First-principles data

* cubic tungsten [Im-3m], coherent (112) twin boundary, ε∥ = +2% (biaxial, in-plane, tension positive): r2SCAN (remark: not checked against measurements) planar fault energy 864 mJ/m²
* cubic indium antimonide [F-43m], intrinsic stacking fault (ISF) on (111), stretched by 3% perpendicular to the plane, with the work term for that constant stress included: LDA on r²SCAN geometries (remark: not checked against measurements) planar fault energy 32.0 mJ/m²
* cubic magnesium oxide [Fm-3m], coherent (111) twin boundary with cations at the boundary plane: r2SCAN (remark: not checked against measurements) planar fault energy 1118 mJ/m²
* hexagonal osmium [P63/mmc], I1-type BSF on (0001), ε∥ = +2% (biaxial, in-plane, tension positive): r2SCAN (remark: not checked against measurements) planar fault energy 476 mJ/m²
* intrinsic stacking fault (ISF) on the (111) plane of random zincblende Cd0.5Mg0.5Te, no solute redistribution: HSE06 on r²SCAN geometries (remark: the same calculation in r2SCAN missed its lab check) specific fault energy 2.9 mJ/m²
* hexagonal cadmium sulfide [P63mc], (0001) extrinsic stacking fault: HSE06 on r²SCAN geometries (remark: not checked against measurements) planar fault energy 18.0 mJ/m²
* cubic indium phosphide [F-43m], intrinsic stacking fault (ISF) on (111), ε∥ = +2% (biaxial, in-plane, tension positive): PBEsol on r²SCAN geometries (remark: not checked against measurements) planar fault energy 26.9 mJ/m²
* cubic indium arsenide [F-43m], intrinsic stacking fault (ISF) on (111): PBEsol on r²SCAN geometries planar fault energy 32.0 mJ/m²